DFT results

titanium-doped ZrO₂, monoclinic P21/c polymorph, 12.5% cation-site doping, clamped to the polar phase's (001) plane at -2% biaxial strain, in its own lowest orientation, one quasi-random Zr28Ti4O64 cell by r2SCAN (remark: not checked against measurements) → total energy difference with respect to the Pca2_1 ferroelectric film -46.4 meV per formula unit
V_O–N complex near the a-HfO₂/a-InGa₃Zn₂O₈ interface, 1.4 Å into the amorphous InGa3Zn2O8 from interface 1 by HSE06 (remark: one site in one model; the passivant doesn't stay bonded at the defect; its depth differs with its charge; this method missed its lab check) → Fermi-contact term A_iso for N-14, atom of highest spin density, q = +4 20.7 MHz
gas-phase dissociative ionization e⁻ + Rh(iPr-amd)(C2H4) → Rh(iPr-amd)⁺ + C2H4 + 2 e⁻, iPr-amd: N,N'-diisopropylacetamidinato by r2SCAN-D4//ωB97X-D3(BJ) (remark: not checked against measurements) → thermochemical reaction threshold ΔE(0 K) 8.03 eV
In₂O₃ in the amorphous state, O atom (bonded to 3 In; 3.36 Å from the defect) at interstitial H (charge +1; as a hydroxyl; nearest metals In at 2.4 Å, In at 2.7 Å, In at 2.8 Å, In at 2.9 Å and In at 3.7 Å) by LAK on r2SCAN geometries (remark: such values missed their lab check; a learned potential made the glass) → C_Q(¹⁷O) 3.35 MHz
amorphous 1:3:6 indium-gallium-zinc oxide, Ga atom (bonded to 5 O; 3.13 Å from the defect) at interstitial H (charge -1; as H on metal; nearest metals Zn at 1.7 Å, Zn at 1.8 Å, Zn at 1.9 Å, Zn at 2.4 Å and Ga at 3.1 Å) by LAK on r2SCAN geometries (remark: such values missed their lab check; a learned potential made the glass; usually not the lowest form at this charge; includes a lasting rearrangement of the glass) → quadrupole interaction constant C_Q of the ⁷¹Ga nucleus 13.7 MHz
V_O–H complex near the a-SiO₂/a-InGaZnO₄ interface, 3.1 Å into the amorphous InGaZnO4 from interface 2 by r2SCAN (remark: one site in one model; shallow levels aren't counted; the passivant doesn't stay bonded at the defect; its depth differs with its charge) → energetically favored charge state with the Fermi level at the top of the valence band of amorphous InGaZnO₄ 3 e, stable charge state at the CBM of amorphous InGaZnO₄ 1 e
anatase-phase TiO₂ in which 2 Zn and 4 Sb replace Ti atoms in a cell of 12 formula units, lowest arrangement found, stress-free, space group Cc, the ideal anatase cell's axes a ≤ b by r2SCAN+rVV10 (remark: not checked against measurements) → length of lattice vector a 3.841 Å, lattice parameter b 3.850 Å, unit-cell edge length c 9.780 Å, volume per formula unit 36.16 Å3
reaction Ru(chd)(CO)3* → Ru(cyclo[CH2CHCHCHCHCH])(CO)3* + H* on Al-terminated RuAl(100) precovered with 22.3 Ru per nm², 1.61 nm² cell, chd: 1,3-cyclohexadiene by harmonic transition-state theory on RPBE//rev-vdW-DF2 (remark: the program warned about an electronic state; the layer rearranges into a higher form than its reference, and a lower one may exist; the search may have missed a lower arrangement of the layer; may be too fast, as any rise to the separated fragments isn't counted; further bonds break past the saddle) → log10 of the reactive sticking probability at 300 °C 0.0
SiHCl₃* dissociation into SiCl₃* and H* on Si-terminated Mo₃Si(110) with 16.3 preadsorbed O atoms per nm², 1.35 nm² cell by harmonic transition-state theory on optB88-vdW//rev-vdW-DF2 (remark: the same calculation in rev-vdW-DF2 missed its lab check on clean surfaces' barriers; the surface itself rearranges; counts from the reactant's rearranged layer; the top may be too high, as its layer is in a higher form than the reactant's; the search may have missed a lower arrangement of the layer; may include a further rebuilding of the surface; only an estimate, as no saddle converged; may be too fast, as any rise to the separated fragments isn't counted) → decadic logarithm of the reactive sticking coefficient at 300 °C in the absence of blocking by the layer -9.0
OH⁻ attack on the Si-C bond of SiH-CH₂ at one corner of cage Si₄(CH₂)₆, the remaining corners capped with H, in water (cluster model of SiC), 3 further explicit waters, etchant at 1 mol/L, an alternative to the lowest path found, direct path with no adduct by ωB97M-V/C-PCM//B3LYP-D4 (remark: this method missed its lab check) → activation free energy at 25 °C (largest rise from the reactants or any earlier minimum) 135.8 kJ/mol
first transition state in the aqueous cleavage of the Si-O bond of Si(NH2)2(OH)-OSiH3 (a cluster model of silicon oxynitride) by water (helped by NH3), 3 further explicit waters, etchant at 1 mol/L, associative path; at this point: Si-O forms and H transfer by B3LYP-D4/C-PCM → length of the Si–O bond to the leaving group 1.649 Å, magnitude of the unstable-mode frequency 142 cm^-1, interatomic distance r(Si-O) for the developing bond 2.361 Å, angle between the incoming and leaving groups at the reaction center 82 degrees
TiSi (titanium monosilicide) (Pnma, no. 62), vacancy-mediated Co diffusion, on Ti's site, paired with a vacancy of Ti, axes b < c < a by PBEsol on r2SCAN geometries → local magnetic moment on Co in the transition state 0 Bohr magnetons
Ga₂O₃ in the amorphous state, O atom (neighbours Ga at 1.88 Å (which has 4 O), Ga at 1.89 Å (4 O), Ga at 2.09 Å (4 O); 2.35 Å from the defect) at an O vacancy with one H 2.5 Å away (charge 0; as H on metal; the missing O was bonded to 3 Ga; the metals nearest to the vacant site are Ga at 1.8 Å, Ga at 1.8 Å, Ga at 2.5 Å, Ga at 3.1 Å and Ga at 3.4 Å) by HSE06 on r2SCAN geometries (remark: not checked against measurements; a learned potential made the glass; this form is never the stable one in HSE06) → A_iso(¹⁷O) -83.0 MHz, ¹⁷O HFC tensor principal value of least magnitude -73.0 MHz, intermediate-magnitude principal component of the oxygen-17 hyperfine interaction -74.0 MHz, largest-magnitude principal value of the ¹⁷O hyperfine tensor -102 MHz
an extra O atom in amorphous WSi2, in one cell, at the highest saddle of the easiest endless path, with nearby atoms Si 1.71, Si 1.97, W 2.24 Å away, without zero-point energy by PBEsol on rescaled r2SCAN geometries (remark: not checked against measurements; the glass itself settled at a site, which makes this unsure; the glass itself settled at a saddle, which makes this unsure; for H in metallic glasses such barriers are mostly above the measured ones; a learned potential made the glass) → E_a,diff 1.76 eV
V_O + F near the interface of amorphous Al₂O₃ on beta-Ga₂O₃(2̄01), 5.0 Å into the amorphous Al2O3 from interface 1 by HSE06 (remark: one site in one model; a lower structure may be missing; not checked against measurements) → binding energy (positive if bound) relative to interstitial F 5.2 Å into the amorphous Al2O3 (Fermi level at the VBM of β-Ga2O3) 2.47 eV, binding energy (positive if bound) relative to interstitial F 5.2 Å into the amorphous Al2O3 (Fermi level at mid-gap of β-Ga2O3) 2.47 eV, binding energy (positive if bound) relative to interstitial F 5.2 Å into the amorphous Al2O3 (Fermi level at the CBM of β-Ga2O3) 2.47 eV
GaAs (gallium arsenide) (F4̄3m, no. 216), O_As at the Ga core of the perfect 60° dislocation, Burgers vector 1/2⟨110⟩, line along ⟨110⟩, glide plane (111), core structure: glide set, with a 5/7 ring and a single period, one defect per 16.0 Å of line by HSE06 on r2SCAN geometries (remark: not checked against measurements) → stable q (core site, E_F − E_V = E_g/2) -1 e, most stable charge state in the bulk with the Fermi level at mid-gap 1 e, bulk defect level (+1/-1) above E_v 0.97 eV